Calculated properties

* thermal ALD of Co on Co(0001) from Co(EtCp)2, then O2, then NH3, doses: 10 Pa for 2 s then 100 Pa for 10 s then 100 Pa for 10 s, with 5 s purges: a mean-field microkinetic model on RPBE//rev-vdW-DF2 (worse than guessing on published processes) (remark: this model missed its lab check; the model has no sink for the precursor's carbon, so any that stays limits growth; saturation is unsure, as dense layers rebuild the surface; no growth of Co, with solid Co3O4 favoured; that may be false, as this functional puts deposition too far uphill) net Co growth per cycle (100 °C) 0.00 atoms/nm², net Co growth per cycle (200 °C) 0.00 atoms/nm², net Co growth per cycle (300 °C) 0.00 atoms/nm², net Co growth per cycle (400 °C) 0.00 atoms/nm²
* CoCp(CO)2/AlCl₃/H₂ thermal ALD process for CoAl on Al/Co-terminated CoAl(110), doses: 10 Pa for 2 s then 100 Pa for 10 s then 100 Pa for 10 s, with 5 s purges: a mean-field microkinetic model on rev-vdW-DF2 (worse than guessing on published processes) (remark: this model missed its lab check; the model has no sink for the precursor's carbon, so any that stays limits growth; no growth of CoAl, with solid Al2O3 favoured; that may be false, as this functional puts deposition too far uphill) net Co growth per cycle (100 °C) 0.015 atoms/nm²
* thermally activated atomic layer deposition of CoSi₂ on (110)-oriented, Co/Si-terminated CoSi₂ via alternating pulses of Co(tmeda)Cl₂ (first) and SiH₂Cl₂ (second), doses: 10 Pa for 2 s then 100 Pa for 10 s, with 5 s purges, tmeda: tetramethylethylenediamine: a mean-field microkinetic model on rev-vdW-DF2 (worse than guessing on published processes) (remark: this model missed its lab check; growth from the precursor alone may be false; the model has no sink for the precursor's carbon, so any that stays limits growth; some by-products' volatility is assumed; saturation is unsure, as dense layers rebuild the surface; no growth of CoSi2, with solid C favoured; that may be false, as this functional puts deposition too far uphill) net Co growth per cycle (100 °C) 0.020 atoms/nm², net Si growth per cycle (100 °C) 0.040 atoms/nm²